Compound  Symmetry  Case  Theory  Remark  Net spin moment of the cell [μB]  Largest spin moment on one atom [μB]
monoclinic SnGeSiN4  Pm  Bi_{Ge} (site 2 of 2), 1 in every 4 substituted  PBE+D3(BJ)  doubtful: the moment doesn't fit the electron count, so bands are partly filled on this k-mesh  0.791  0.229